Computed values

Crystal  Space group  Method  Bulk modulus [GPa]
PrCrThN3  Imm2  r2SCAN+rVV10  185
hexagonal HfNbGaC  #186  DFT (r2SCAN)  171
K2MnAs2  Ibam  DFT (r2SCAN)  22
Nd2Te5  Cmcm  r2SCAN+D4  45
tetragonal Ti3Re2Cd  #123  DFT (r2SCAN)  159
CsSbSe2  P-1  r2SCAN+rVV10  18
triclinic AgMg3Al4(HPO4)4(PO4)4·8H2O  #1  DFT (r2SCAN)  39
orthorhombic SrEr2Se4  #62  r2SCAN+rVV10  60
monoclinic Sr2Sc2O5  #12  DFT (r2SCAN)  88
triclinic Nd2(C4H4O4)2(C2O4)·2H2O  #2  r2SCAN+rVV10  33
Y3Rh5Ga2  P4/mbm  DFT (r2SCAN)  135
MgCrO4  Cmcm  r2SCAN+U  72
cubic HoIn  #221  DFT (PBEsol)  66
orthorhombic Cu2GeSeS2  #36  DFT (r2SCAN)  76
tetragonal La2O  #123  DFT (r2SCAN)  74
SrInN  P4/nmm  DFT (r2SCAN)  64
monoclinic AuHf8Ti15O48  #8  DFT (r2SCAN)  170
La3ZnN  Pm-3m  DFT (r2SCAN)  65
rhombohedral Ni3S8  #148  r2SCAN+rVV10  81
HoBiS3  Pnma  r2SCAN+rVV10  62
LaIrIn2  Cmcm  DFT (r2SCAN)  90
trigonal Y3As2Te  #164  r2SCAN+rVV10  78
6H-perovskite NaBa3Ir2O9  -  DFT (r2SCAN)  91
cubic TiTc2Sb  #225  DFT (PBEsol)  232